Calculated properties

- diamond-cubic Ge (Fd-3m), P on Ge's site next to a vacancy of Ge, net spin 1 μB at charge 0 and 0 μB at charge -1: HISS + one-dimensional multiphonon theory with HSE06 coupling (remark: the spin is unsure; a lower electronic state was found; from an extrapolated curve; near or past the s-wave limit, so it only shows fast capture; such values missed their lab check badly, and real capture can be far faster) σp (direct multiphonon, 300 K, q = -1) 5.6e-14 cm²
- GaP (gallium phosphide), P-on-Ga antisite, net spin moment: 0 μB for charge +2, 1 μB for charge +1: HSE06 + one-dimensional multiphonon theory (remark: such values missed their lab check badly, and real capture can be far faster) σp (direct multiphonon, 300 K, q = +1) 6e-19 cm², σp (direct multiphonon, 150 K, q = +1) 9.6e-21 cm², σp (direct multiphonon, 450 K, q = +1) 4.6e-18 cm², direct multiphonon hole capture coefficient at 300 K for the defect in charge state +1 8.6e-12 cm³/s, activation energy of the hole capture cross section near 300 K for charge state +1 0.14 eV
- anatase titanium dioxide, Zn substitutional on Ti, net spin moment: 1 μB for charge -1, 0 μB for charge -2: DD-r²SCAN + one-dimensional multiphonon theory with HSE06 coupling (remark: one charge is never the lowest (negative U); the host also self-traps holes; from an extrapolated curve; near or past the s-wave limit, so it only shows fast capture; such values missed their lab check badly, and real capture can be far faster) σp (direct multiphonon, 300 K, q = -2) 8.4e-14 cm²
- zinc-blende AlAs (F-43m), Cr on Al's site, net spin 2 μB at charge +1 and 3 μB at charge 0: HISS + one-dimensional multiphonon theory with HSE06 coupling (remark: may be a broken-symmetry spin state; from an extrapolated curve; such values missed their lab check badly, and real capture can be far faster) σp (direct multiphonon, 300 K, q = 0) 8.4e-15 cm²
- beta-gallium oxide, C substitutional on O next to interstitial H, at the O site with 3 Ga neighbors (average distance 1.91 Å), spin moment 1 μB in the +2 charge state and 0 μB in the +1 charge state, with the +1 charge state in a metastable structure: HISS + one-dimensional multiphonon theory with HSE06 coupling (remark: it has rearranged away from the named sites; one charge is never the lowest (negative U); other routes probably dominate; such values missed their lab check badly, and real capture can be far faster) direct NMP electron capture cross section, 300 K, charge state +2 4e-15 cm²
- bixbyite indium oxide, Te substitutional on O, net spin moment: 0 μB for charge +2, 1 μB for charge +1: HSE06 + one-dimensional multiphonon theory (remark: one charge is never the lowest (negative U); from an extrapolated curve; other routes probably dominate; such values missed their lab check badly, and real capture can be far faster) direct NMP electron capture cross section, 300 K, charge state +2 1.6e-17 cm², direct NMP electron capture cross section, 150 K, charge state +2 9.8e-19 cm², direct NMP electron capture cross section, 450 K, charge state +2 4.5e-17 cm², electron capture coefficient Cn at 300 K by direct multiphonon capture, initial charge state +2 3.9e-10 cm³/s, local Arrhenius activation energy of the electron-capture cross-section σn at about 300 K, trap charge +2 before capture 0.08 eV
- AlN (aluminum nitride), Hf substitutional on Al next to a vacant N site, net spin moment: 1 μB for charge +3, 0 μB for charge +2: DD-r²SCAN + one-dimensional multiphonon theory with HSE06 coupling (remark: the pair isn't bound at some charges; the repulsion is overstated; such values missed their lab check badly, and real capture can be far faster) σp (direct multiphonon, 300 K, q = +2) 1e-20 cm²
- Si (silicon), Pt at a substitutional site next to a native Si interstitial, net spin moment: 1 μB for charge +1, 0 μB for charge 0: r²SCAN + one-dimensional multiphonon theory with HSE06 coupling (remark: it has rearranged away from the named sites; one charge would lose its carrier to a band; depends on the cell's size; from an extrapolated curve; such values missed their lab check badly, and real capture can be far faster) σp (direct multiphonon, 300 K, q = 0) 4.9e-16 cm²
- 4H-silicon carbide, Sc substitutional on Si next to a native C interstitial, k configuration on the Si sublattice, M(q = -1) = 0 μ_B, M(q = -2) = 1 μ_B: HSE06 + one-dimensional multiphonon theory (remark: such values missed their lab check badly, and real capture can be far faster) direct NMP electron capture cross section, 300 K, charge state -1 3e-16 cm², direct NMP electron capture cross section, 150 K, charge state -1 9.5e-17 cm², direct NMP electron capture cross section, 450 K, charge state -1 4.6e-16 cm², electron capture coefficient Cn at 300 K by direct multiphonon capture, initial charge state -1 5.9e-09 cm³/s, local Arrhenius activation energy of the electron-capture cross-section σn at about 300 K, trap charge -1 before capture 0.03 eV
- beta-silicon nitride (P63/m, #176), Hf substitutional on Si next to a vacant N site, at the N site with 3 Si neighbors (average distance 1.74 Å), spin moment 0 μB in the -1 charge state and 1 μB in the -2 charge state, with the -1 charge state in a metastable structure: HISS + one-dimensional multiphonon theory with HSE06 coupling (remark: depends on where the coupling is taken; such values missed their lab check badly, and real capture can be far faster) direct NMP electron capture cross section, 300 K, charge state -1 2.8e-19 cm²
- GaN (gallium nitride), In substitutional on Ga next to a vacant Ga site, net spin moment: 2 μB for charge -1, 1 μB for charge -2, metastable defect configuration for charge -2: r²SCAN + one-dimensional multiphonon theory with HSE06 coupling (remark: from an extrapolated curve; other routes probably dominate; such values missed their lab check badly, and real capture can be far faster) σp (direct multiphonon, 300 K, q = -2) 2.3e-19 cm²
- α-tin monoxide, vacant O site, net spin moment: 1 μB for charge +1, 0 μB for charge 0: r²SCAN + one-dimensional multiphonon theory with HSE06 coupling (remark: one charge is never the lowest (negative U); the carrier changes its orbital on the way; from an extrapolated curve; such values missed their lab check badly, and real capture can be far faster) σp (direct multiphonon, 300 K, q = 0) 5.8e-18 cm²